First-principles data

silylated α-cristobalite SiO<sub>2</sub>(101) (OSiMe3 coverage 2.4 nm⁻², OH coverage 2.4 nm⁻²), loss peak (mostly the symmetric C-H stretch of CH3 bonded to Si) in the infrared difference spectrum (after less before, reacting groups only, field normal to the surface, 20 cm-1 line width) of the step O-H* + HfCl4 → O-HfCl3* + HCl, slab model with a cell area of 1.6 nm² by r²SCAN+rVV10 (remark: not checked against measurements; one of several forms of this termination; the product may have lower forms) → infrared intensity lost (per cell, as that of one line of the same height) 1.3 km/mol